When the reaction cyclo[C(C(C)(CH3))CHCC(C)CHCH]* + O* → cyclo[C(C(C)(CH2))CHCC(C)CHCH]* + OH* on Ru(10-11) is calculated with harmonic transition-state theory on optB88-vdW//rev-vdW-DF2 (remark: the same calculation in rev-vdW-DF2 missed its lab check on barriers), the log10 of the forward rate constant in s⁻¹ (200 °C, per site at unit coverages) is -3.6, the log10 of the forward rate constant in s⁻¹ (300 °C, per site at unit coverages) is -0.8, the log10 of the forward rate constant in s⁻¹ (400 °C, per site at unit coverages) is 1.2 and the log10 of the backward rate constant in s⁻¹ (300 °C, per site at unit coverages) is 5.0.
We ran harmonic transition-state theory on rev-vdW-DF2 on MoOF$_3$* → MoOF$_2$* + F* on Mo(110) (remark: this method missed its lab check on barriers) and found that its log10 of the forward rate constant in s⁻¹ (200 °C) is 8.0, its log10 of the forward rate constant in s⁻¹ (300 °C) is 8.8, its log10 of the forward rate constant in s⁻¹ (400 °C) is 9.4 and its log10 of the backward rate constant in s⁻¹ (300 °C, per site at unit coverages) is 6.7.